DFT results

crystal	symmetry	case	functional	remark	surface energy per unit area [J/m^2]	measured
Zn3SSe2(11-20) surface	P3m1, trigonal	thickness t = 8.0 Å	PBEsol+D3(BJ)	doubtful: it includes the strain energy of another functional's geometry	0.7	-
CdZnSe2(11-20) surface	P3m1, trigonal	thickness t = 4.1 Å	PET-MAD-S 1.6 (machine-learned potential)	-	0.3	-
φ-AgIn2(101) surface	I4/mcm, tetragonal	thickness t = 13.4 Å	r2SCAN	-	0.5	-
GeSiCSn	R3m	(11-20) surface, 5.7 Å film	SevenNet-l3i5 (machine-learned potential)	-	0.9	-
β-HgS	F-43m	(110) surface, 18.7 Å film	PBE	-	0.2	-
β-strontium disilicide(110) surface	-	thickness t = 10.9 Å	r2SCAN+D4	doubtful: it includes the strain energy of another functional's geometry	0.8	-
InAl2P2As(11-20) surface	P3m1, trigonal	thickness t = 6.0 Å	MACE-MPA-0 (machine-learned potential)	-	0.6	-
CoNiGeSi(010) surface	P21/m, monoclinic	thickness t = 8.1 Å	RPBE	doubtful: it includes the strain energy of another functional's geometry	1.7	-
cotunnite lead(II) fluoride(001) surface	-	thickness t = 7.8 Å	AM05	-	0.2	-
GdPt3(111) surface	Pm-3m, cubic	thickness t = 4.7 Å	PBEsol	-	1.6	-
InGa2Al2Sb5(11-20) surface	R3m, rhombohedral	thickness t = 8.8 Å	LDA	doubtful: it includes the strain energy of another functional's geometry	0.6	-
W3Mo(010) surface	Immm, orthorhombic	thickness t = 6.8 Å	PET-MAD-S 1.6 (machine-learned potential)	-	3.4	-
bcc Fe	Im-3m	(111) surface, 4.8 Å film	EAM (force field)	-	1.8	Fe (bcc, Im-3m): mean surface energy 2.1 J/m²
InGa4As5(100) surface	Imm2, orthorhombic	thickness t = 6.2 Å	PBE	-	0.6	-
YGa2(11-20) surface	P6/mmm, hexagonal	thickness t = 10.6 Å	r2SCAN	doubtful: it includes the strain energy of another functional's geometry	1.4	-
ZrSiC2(11-20) surface	R3m, rhombohedral	thickness t = 9.9 Å	rSCAN	doubtful: it includes the strain energy of another functional's geometry	1.2	-
orthorhombic tridymite (silicon dioxide)	C2221, orthorhombic	(110) surface, thickness t = 4.4 Å	revPBE	doubtful: it includes the strain energy of another functional's geometry	0.5	SiO2 (phase not stated): mean surface energy 0.3 J/m²
V2CO	R-3m	(11-20) surface, 4.4 Å film	PBEsol	-	2.7	-
C4Si(10-11) surface	R-3m, rhombohedral	thickness t = 7.1 Å	LDA	doubtful: it includes the strain energy of another functional's geometry	2.5	-
CuZnO2	P3m1	(11-20) surface, 8.0 Å film	PBE+U	doubtful: it includes the strain energy of another functional's geometry	0.9	-
2H-LiNbS2(11-20) surface	P63/mmc, hexagonal	thickness t = 8.3 Å	LDA	doubtful: it includes the strain energy of another functional's geometry	1.9	-
GaN (gallium(III) nitride)	-	(10-10) surface, thickness t = 11.2 Å	PBE	-	1.6	-
In2GaAl2As5(11-20) surface	R3m, rhombohedral	thickness t = 4.1 Å	PBEsol	-	0.5	-
Ga2AlAs3	Imm2	(010) surface, 6.0 Å film	PET-OMAD-S+D3(BJ) (machine-learned potential)	-	0.9	-